A freestanding sheet of C was studied in PBE+D3(BJ), where its mean in-plane Young's modulus of the sheet equals 348.4 N/m.
Within r²SCAN+rVV10, rhombohedral Na2ReMoO6 [R-3, rhombohedral] ([1-100], [0001] shear strain component = +2.4%) is found to have a density of states within about 0.2 eV of the Fermi level of 0.275 states/eV per atom.